Computed values

Ti_1 on clean RuO2(110), including any reaction with the surface | PBEsol (remark: the same calculation in r2SCAN+rVV10 missed its lab check; it reacts with the surface, and a lower structure may well be missing; the slab's magnetism may be an artefact) | energy released on adsorbing a free atom from vacuum (positive if exothermic) 8.32 eV
IGZO (InGaZnO4) in P2/m, Mn_Ga, Ga and Zn ordered in rows, charge +1, spin 3/2, about Cs symmetry, nucleus: In with 6 O at 2.13 to 2.26 Å, 3.62 Å from the atom with the most spin, mean of 2 alike | HSE06 (remark: the isotropic part lacks core polarization) | ¹¹⁵In HFC tensor principal value closest to zero 8.22 MHz | indium-115 hyperfine tensor eigenvalue with the second-largest absolute value 8.30 MHz | principal ¹¹⁵In hyperfine coupling constant of largest magnitude 11.0 MHz
zinc oxide (ZnO), Vac_Zn, charge -1, spin 1/2, about Cs symmetry, nucleus: Zn with 4 O at 1.92 to 2.01 Å, 2.01 Å from the atom with the most spin | r2SCAN on HSE06 geometries | eQV_zz/h (⁶⁷Zn) 10.6 MHz | N↑ − N↓ in the atom's Voronoi cell 0.014 electrons
oxidation of the Si-Si bond in the silicon cluster model Si(SiH3)F2-SiH3 by H2SO5 in aqueous solution, 3 further explicit waters, etchant at 1 mol/L, its parts already together, multistep oxidation | ωB97M-V/SMD//B3LYP-D4 (remark: this method missed its lab check; a structure keeps a stray imaginary mode) | reactant complex (RC) electronic energy relative to infinitely separated reactants -30.6 kJ mol⁻¹
H2O adsorbed on the (10-10) face of β-Si3N4 carrying 4.5 × 10¹⁴ cm⁻² NH2 and 4.5 × 10¹⁴ cm⁻² NH, coverage 0.76 per nm², intact | HSE06-D3//r2SCAN+rVV10 (remark: not checked against measurements) | E_ads (negative for stable adsorption) -0.59 eV
the reaction RhCl(PF3)* → Rh(PF3)* + Cl* on Rh(211) | harmonic transition-state theory on r2SCAN+rVV10//rev-vdW-DF2 (remark: the same calculation in rev-vdW-DF2 missed its lab check on barriers; the slab's lower magnetic state isn't used) | log10(kf/s⁻¹) at 200 °C 12.4 | log10(kf/s⁻¹) at 300 °C 12.4 | log10(kf/s⁻¹) at 400 °C 12.4 | log10 of the reverse rate constant in s⁻¹ at 300 °C, per site at unit coverages 10.9
disilicon dinitride oxide (Si2N2O) in Cmc21, C_N–Vac_N complex, charge -1, spin 1/2, about C1 symmetry, nucleus: N with 3 Si at 1.70 to 1.75 Å, 1.75 Å from the atom with the most spin | HSE06 | a_iso(¹⁴N) 25.9 MHz | ¹⁴N anisotropic hyperfine constant b (A∥ = a + 2b) 2.33 MHz | e²Qq/h (¹⁴N) -2.24 MHz | asymmetry of the EFG tensor 0.09 | N↑ − N↓ in the atom's Voronoi cell 0.051 electrons | s-orbital spin population in the atom's PAW sphere 0.009 electrons
reaction 2/3 AlH3(N(CH3)3)(g) + 1/2 [CoCl2]2(g) → Co(s) + 2/3 AlCl3(g) + 2/3 N(CH3)3(g) + H2(g) | ωB97M(2) with measured sublimation enthalpies (remark: the same calculation in ωB97M-V missed its lab check) | ΔH(298 K) of reaction -2.12 eV
Sr impurity replacing Zr at the 180° DW on (010) in the polar o-phase (Pca2_1) of ZrO2, with the tetragonal pattern kept and the polar layers in register, charge -2, defect at (0, 0, 0) of the non-polar parent's cell, one defect per 54 Å² of wall | HSE06 on r2SCAN+rVV10 geometries (remark: not checked against measurements; the periodic cell distorts the wall's potential step; the wall slides freely from some places; uncorrected for its images' field, which can attract the wall) | defect–domain-wall binding energy (positive = attractive) 0.204 eV
amorphous oxide with a metal composition of In:Ga:Zn = 1:3:2, Zn atom (bonded to 4 O at 1.88 to 2.27 Å), defect-free, quenched sample 2 | r2SCAN (remark: such values missed their lab check; a learned potential made the glass) | ⁶⁷Zn quadrupole coupling constant (C_Q) 49.6 MHz | asymmetry ηQ of the quadrupole coupling tensor 0.38
an O vacancy with added N near the interface of amorphous Al2O3 on amorphous InGaZnO4, 0.4 Å into the amorphous Al2O3 from interface 2 | HISS (remark: one site in one model; includes a wider rearrangement of the stack; an unsure charge correction; a lower structure may be missing; not checked against measurements) | ΔE of the passivation reaction with N2 molecules as reference, EF = midgap of a-InGaZnO4 (ΔE < 0 exothermic) 1.29 eV | E_reaction (passivation by NH3, −3/2 H2) at EF = E_midgap of a-InGaZnO4, negative for exothermic 2.52 eV
Cu2ZnGeTe4 in I-42m, r2SCAN structure | r2SCAN + spin-orbit coupling (remark: without dispersion, so weakly bound layers or chains may lie too far apart; its Fermi surface is small, so slight doping could change this greatly; it has a gap, or nearly one, in some functional, so may be no metal) | areal ballistic conductance for transport normal to the (001) plane 0.0193 ×10¹⁵ S/m² | areal ballistic conductance for transport normal to the (100) plane 0.0206 ×10¹⁵ S/m² | areal ballistic conductance for transport normal to the (110) plane 0.0222 ×10¹⁵ S/m² | areal ballistic conductance for transport normal to the (101) plane 0.0219 ×10¹⁵ S/m² | areal ballistic conductance for transport normal to the (111) plane 0.0230 ×10¹⁵ S/m²
Cu adatom (single) on Cu(100), top layer Cu_3Ru in composition | RPBE (remark: not checked against measurements; the slab's magnetism may be an artefact; the added element's arrangement is assumed) | minimum activation energy for surface diffusion by hopping 0.553 eV | energy barrier for the exchange mechanism with a surface atom 0.659 eV
bare anatase TiO2(101), ordered monolayer of the sulfonic acid C8H18O3S (R-SO3H → RSO3* + H*, R = octyl, H* on a surface anion), 3.45 molecules per nm², 2 per cell | optB88-vdW on rev-vdW-DF2 geometries (remark: not checked against measurements) | monolayer formation energy per molecule from the uncoated substrate and the vapor (negative values favorable) -2.77 eV
amorphous In-Ga-Zn oxide (In:Ga:Zn = 4:2:3), O atom (bonded to 1 In, 1 Ga and 1 Zn; 1.60 Å from the defect) at interstitial H (charge +1; as a hydroxyl; nearest metals Ga at 2.5 Å, In at 2.5 Å, In at 2.6 Å, Ga at 2.7 Å and In at 2.8 Å) | r2SCAN (remark: not checked against measurements; a learned potential made the glass; without the cell's charged background, about 0.2 eV higher per unit of positive charge; with the core hole its sign may differ) | O 1s binding energy shift in the initial-state approximation, relative to the O mean in the pristine film -0.28 eV | initial-state chemical shift of the O 1s XPS binding energy from the same atom's defect-free value 0.39 eV
noncentrosymmetric orthorhombic Pca2₁ polymorph of ZrO2, (111) film at +2% biaxial strain, uniform polarization reversal with oxygen crossing the cation planes, through Pbcm | PBEsol (remark: not checked against measurements) | ΔEsw (switching barrier) 153.0 meV per formula unit | c-axis spontaneous polarization, half the polarization change on switching 70.2 μC cm⁻²